Computed values

We ran r2SCAN+SOC on BaPdZn$_2$(110) (space group Cmcm, #63) (11.8 Å film) and found that its density of electronic states g(E) within roughly 0.2 eV on either side of the Fermi level is 0.466 states/eV per atom.

We ran r2SCAN+D3(BJ)-ATM on the (110) surface of Cu5P2 (space group Ibam) (10.2 Å film) and found that its density of electronic states g(E) within roughly 0.2 eV on either side of the Fermi level is 0.372 states/eV per atom.

When CaIrNiP$_2$(100) (space group I$\bar{4}$m2, #119) (7.9 Å film) is calculated with PBEsol, the density of electronic states g(E) within roughly 0.2 eV on either side of the Fermi level is 0.437 states/eV per atom.

We ran PBEsol on the (001) surface of ZrNiGe (space group Pnma) (3.6 Å film) and found that its density of electronic states g(E) within roughly 0.2 eV on either side of the Fermi level is 0.998 states/eV per atom.

We ran PBEsol on Y$_5$PtS$_4$(100) (space group I4/mmm, #139) (7.8 Å film) and found that its density of electronic states g(E) within roughly 0.2 eV on either side of the Fermi level is 0.639 states/eV per atom.

When RuPt$_2$Al$_4$ (space group R$\bar{3}$m, #166) is calculated with HSE06, the density of electronic states g(E) within roughly 0.2 eV on either side of the Fermi level is 0.213 states/eV per atom.

When RhPt$_2$Ge$_4$(010) (space group C2/m, #12) (8.4 Å film) is calculated with r²SCAN, the density of electronic states g(E) within roughly 0.2 eV on either side of the Fermi level is 0.435 states/eV per atom.

We ran HSEsol+SOC on a thin (001)-oriented layer of Ba$_3$Pd$_3$Cu (about 15 Å thick (on the ordered crystal's own axes), with Pt for the outermost Pd) and found that its density of electronic states g(E) within roughly 0.2 eV on either side of the Fermi level is 0.261 states/eV per atom.

When a thin (10$\bar{1}$0)-oriented layer of SnAs (about 10 Å thick, with Sb for the outermost As) is calculated with r²SCAN, the density of electronic states g(E) within roughly 0.2 eV on either side of the Fermi level is 0.403 states/eV per atom.

We ran PBEsol on D022 NbAl$_3$ (space group I4/mmm, #139) and found that its density of electronic states g(E) within roughly 0.2 eV on either side of the Fermi level is 0.157 states/eV per atom and its mean Fermi velocity ⟨v$_F$⟩ is 2.985 10⁵ m/s.

When Pt$_2$Pd$_2$Sn(110) (space group C2/m, #12) (10.2 Å film) is calculated with rev-vdW-DF2, the density of electronic states g(E) within roughly 0.2 eV on either side of the Fermi level is 0.843 states/eV per atom.

We ran HSE06 on a thin (11$\bar{2}$0)-oriented layer of Pt$_2$PdTe$_6$ (about 10 Å thick ({10-10} on the underlying hexagonal axes), with Se for the outermost Te) and found that its density of electronic states g(E) within roughly 0.2 eV on either side of the Fermi level is 0.300 states/eV per atom.

We ran BEEF-vdW on Hf$_4$MnFe$_3$(110) (space group P4/mmm, #123) (11.0 Å film) and found that its density of electronic states g(E) within roughly 0.2 eV on either side of the Fermi level is 0.774 states/eV per atom, its near-E$_F$ spin polarization is -41.22 % and its maximum local spin moment is 2.798 μB.

We ran PBEsol on Ta$_2$Mo$_5$(10$\bar{1}$1) (space group R$\bar{3}$m, #166) (7.6 Å film) and found that its density of electronic states g(E) within roughly 0.2 eV on either side of the Fermi level is 0.952 states/eV per atom.

We ran HSE06 on YCo$_2$Si$_2$(100) (space group I4/mmm, #139) (11.5 Å film) and found that its density of electronic states g(E) within roughly 0.2 eV on either side of the Fermi level is 0.359 states/eV per atom.

When the (110) surface of Rb3O4F (space group I4/mmm) (11.4 Å film) is calculated with r²SCAN, the density of electronic states g(E) within roughly 0.2 eV on either side of the Fermi level is 1.474 states/eV per atom.

We ran r²SCAN on Mo$_2$IrCo(110) (space group P4/mmm, #123) (7.6 Å film) and found that its density of electronic states g(E) within roughly 0.2 eV on either side of the Fermi level is 0.990 states/eV per atom.

When LaAuCu$_2$(11$\bar{2}$0) (space group R3m, #160) (4.3 Å film) is calculated with r2SCAN+rVV10, the density of electronic states g(E) within roughly 0.2 eV on either side of the Fermi level is 0.524 states/eV per atom.

When MgY$_2$Au(110) (space group P4/mmm, #123) (5.2 Å film) is calculated with HSE06, the density of electronic states g(E) within roughly 0.2 eV on either side of the Fermi level is 0.904 states/eV per atom.

We ran PBEsol on Fe$_3$PtNi$_3$(100) (space group I4mm, #107) (6.4 Å film) and found that its density of electronic states g(E) within roughly 0.2 eV on either side of the Fermi level is 1.066 states/eV per atom, its near-E$_F$ spin polarization is -60.99 % and its maximum local spin moment is 2.984 μB.

We ran BEEF-vdW on Fe$_3$PtNi$_2$(100) (space group Pmma, #51) (5.5 Å film) and found that its density of electronic states g(E) within roughly 0.2 eV on either side of the Fermi level is 0.996 states/eV per atom, its near-E$_F$ spin polarization is -60.84 % and its maximum local spin moment is 3.065 μB.

We ran HSE06 on a thin (001)-oriented layer of Pd$_2$Al (about 15 Å thick, with Pt for the outermost Pd) (remark: doubtful) and found that its density of electronic states g(E) within roughly 0.2 eV on either side of the Fermi level is 0.289 states/eV per atom.

When Ru2AuAl3 (space group P4/mmm) is calculated with r²SCAN, the density of electronic states g(E) within roughly 0.2 eV on either side of the Fermi level is 0.215 states/eV per atom.

When Ga$_3$Al$_2$P$_2$Sb$_3$ (space group R3m, #160) is calculated with r2SCAN+SOC, the density of electronic states g(E) within roughly 0.2 eV on either side of the Fermi level is 0.016 states/eV per atom.